First-principles data

amorphous oxide with a metal composition of In:Ga:Zn = 3:1:1, O atom (bonded to 1 In, 1 Ga and 2 Zn; to 2 In, 1 Ga and 2 Zn without the defect; 2.73 Å from the defect) at interstitial H (charge -1; as H on metal; nearest metals Zn at 1.7 Å, In at 1.8 Å, Zn at 2.8 Å, Ga at 3.1 Å and In at 3.2 Å) by LAK on r2SCAN geometries (remark: such values missed their lab check; a learned potential made the glass; usually not the lowest form at this charge) → NQCC C_Q for ¹⁷O 2.87 MHz
Si dangling bond (backed by two C and one N) with an added F near the nitrided SiO$_2$/4H-SiC(11$\bar{2}$0) interface, site 0.7 Å into 4H-SiC from slab interface 1 by DFT (r2SCAN) (remark: one site in one model; the site was built around H, so may be tight; a lower structure may be missing; not checked against measurements) → F binding energy, interstitial reference 6.8 Å into the 4H-SiC (positive = bound), p-type limit with E$_F$ at the 4H-SiC VBM 6.14 eV, binding energy (positive if bound) relative to interstitial F 6.8 Å into the 4H-SiC, Fermi level at mid-gap of 4H-SiC 6.83 eV, binding energy (positive if bound) relative to interstitial F 6.8 Å into the 4H-SiC, Fermi level at the CBM of 4H-SiC 5.29 eV
NH$_2$/NH-terminated β-Si$_3$N$_4$(0001) with 6.0 NH$_2$ nm⁻² and 6.0 NH nm⁻², C atom (in C4H10O2Sb; bonded to 3 H and C; one of 2 alike) of the adsorbed product of the step N-H* + Sb(OEt)3 → N-Sb(OEt)2* + EtOH, adsorbate coverage of 0.67 per nm² by r2SCAN ΔSCF on r2SCAN+rVV10 geometries (remark: not checked against measurements; the product may have lower forms) → initial-state part of the C 1s shift (relative to C bonded to 3 H and C in gaseous Sb(OEt)3) -0.38 eV
the reaction Rh(C2H4)2(Cp)* → Rh(C2H4)(Cp)* + C2H4* on Rh(211) precovered with 11.2 H per nm², 1.78 nm² cell by RPBE//rev-vdW-DF2 (remark: an adsorbate's ring lies on the surface, and has nearly left its metal; an adsorbed state may be short-lived; further bonds break past the saddle; the reactant is unbound in this method, so this means little) → reaction barrier measured from the adsorbed reactant 0.00 eV
monoclinic HfO$_2$, F interstitial defect complexed with Hf-site Nb (F$_\text{i}$–Nb$_\text{Hf}$), charge -1, spin 1/2, about C1 symmetry, nucleus: F with 2 Hf at 2.14 to 2.25 Å, 4 O at 2.26 to 2.46 Å and 1 Nb at 2.50 Å, part of the defect, 2.5 Å from the atom with the most spin by hybrid DFT (HSE06) → Voronoi atomic spin population ρ 0.011 electrons
bare Mo(110) surface, band of the antisymmetric deformation of CH3 bonded to In (2 modes per cell) at the reacting site after the step InMe3 → InMe2* + Me*, in-plane cell area of 1.1 nm² by rev-vdW-DF2 (remark: not checked against measurements; the product may have lower forms) → out-of-plane IR intensity per cell 0.1 km/mol
Si, Ga on a lattice site complexed with Au on a lattice site (Ga$_\text{Si}$–Au$_\text{Si}$), net spin moment: 1 μB for charge -1, 0 μB for charge -2 by hybrid DFT (HSE06) → offset ΔQ of the potential energy curve minima for charge states -1 and -2 2.32 amu^½ Å, maximum ionic displacement between the -1 and -2 charge states 0.11 Å
substitutional Re on the Ta site in amorphous Ta$_{75}$Si$_{25}$, averaged over sites by RPBE on r2SCAN geometries (remark: not checked against measurements; a learned potential made the glass; sites were chosen for an easy hop of the host's atom) → binding energy to a neighboring Ta vacancy (positive = attractive) -0.07 eV, ΔE‡ for the hop into a neighboring Ta vacancy 1.30 eV, difference in vacancy-mediated diffusion activation energy from Ta self-diffusion, taken as barrier difference less vacancy binding energy 0.92 eV
Al–N(CH$_3$)$_2$ bond cleavage in Al(N(CH$_3$)$_2$)(EtCp)*, giving Al(EtCp)* and N(CH$_3$)$_2$*, on Al/Ru-terminated RuAl(110) by harmonic transition-state theory on r2SCAN+rVV10//rev-vdW-DF2 (remark: the same calculation in rev-vdW-DF2 missed its lab check on barriers; the slab's lower magnetic state isn't used) → log10 of the backward rate constant in site⁻¹ s⁻¹ at 300 °C and unit coverages 7.8
hydroxylated α-Al$_2$O$_3$(1$\bar{1}$02) with terminal and bridging OH densities of 4.1 and 4.1 nm⁻², band of the bend of OH bonded to Al (the higher in wavenumber of 2 such; one mode per cell) at the reacting site after the step O-H* + HfCl4 → O-HfCl3* + HCl, in-plane cell area of 1.2 nm² by DFT (PBEsol) (remark: not checked against measurements; the product may have lower forms; less sure, as it couples to atoms that were held; rough, from few k-points) → I$_{IR}$ per cell (in-plane, x + y) 210 km/mol
atomic N adsorbed on AlN(10-10), with one NH2 on each top Al and one H on each top N, coverage 1.08 per nm², reacted: N2H2 (with NH2 from the surface, on Al) by ωB97M-V//r2SCAN+rVV10 (remark: not checked against measurements; other products may be lower) → adsorption energy of the reacted state relative to the gas-phase molecule (negative if exothermic) -2.37 eV
InP, H interstitial defect (H$_\text{i}$), q = 0, S = 1/2, approximately C_3v symmetry by PBEsol on HSE06 geometries (remark: this charge is never the stable one) → N↑ − N↓ summed over all H atoms 0.10 electrons, N↑ − N↓ summed over all In atoms 0.47 electrons, N↑ − N↓ summed over all P atoms 0.42 electrons